hexagonal ordered Hf0.75Zr0.25NbN2 (space group P-6m2, No. 187) by LDA -> DOS within ~0.4 eV of E_F 0.363 states/eV per atom
Ga3Al3N5P (space group P3m1) by LDA -> DOS within ~0.4 eV of E_F 0.063 states/eV per atom
γ-brass Cu5Zn8, v_Zn (q = 0) center (11-fold site), periodic cell with 26 atoms by PBE (remark: doubtful: the average over energy may be far from the value at the Fermi level itself, and can even change the other way) -> DOS within ~0.4 eV of E_F 0.267 states/eV per atom
cubic Ba2O6SnTa (space group Fm-3m, No. 225) by PBE -> DOS within ~0.4 eV of E_F 0.173 states/eV per atom, maximum zone-centre phonon frequency ω_max of the modelled cell 730.5 1/cm
PdAu (space group R-3m), neutral O interstitial, 32-atom cell by PBE -> DOS within ~0.4 eV of E_F 0.659 states/eV per atom
tetragonal CrNbP2W2 (space group P4mm, No. 99), Ti_Nb center, 1 in every 4 substituted by r2SCAN -> DOS within ~0.4 eV of E_F 0.460 states/eV per atom
hexagonal N2NbTi (space group P-6m2, No. 187), Nb_Ti (q = 0) center, periodic cell with 36 atoms by LDA -> DOS within ~0.4 eV of E_F 0.425 states/eV per atom
trigonal Se4SnTi (space group P-3m1, No. 164) by rev-vdW-DF2 -> DOS within ~0.4 eV of E_F 0.295 states/eV per atom
face-centered cubic palladium by r2SCAN+rVV10 (remark: doubtful) -> DOS within ~0.4 eV of E_F 1.552 states/eV per atom
trigonal NbSe2Te2W (space group P3m1, No. 156), Ta_Nb center, 1 in every 4 substituted by optB88-vdW -> DOS within ~0.4 eV of E_F 0.436 states/eV per atom
CsCl-type CaTl (space group Pm-3m, No. 221) by PBE -> DOS within ~0.4 eV of E_F 0.513 states/eV per atom
rhombohedral ordered Mg0.5Cd0.5Sc2Al (space group R-3m, No. 166), Li_Mg center, 1 in every 4 substituted by LDA -> DOS within ~0.4 eV of E_F 0.714 states/eV per atom
hexagonal Ag4In (space group P-6m2, No. 187), v_Ag (q = 0) center (site 5 of 5), periodic cell with 40 atoms by PBEsol (remark: doubtful) -> DOS within ~0.4 eV of E_F 0.258 states/eV per atom
hexagonal MoSe4Ta (space group P-6m2, No. 187), W_Ta center, 1 in every 4 substituted by optB88-vdW (remark: doubtful) -> DOS within ~0.4 eV of E_F 0.305 states/eV per atom
trigonal MoNbS3Se (space group P3m1, No. 156) by LDA -> DOS within ~0.4 eV of E_F 0.384 states/eV per atom
hexagonal Co2In9K (space group P6/mmm, No. 191) by LDA -> DOS within ~0.4 eV of E_F 0.302 states/eV per atom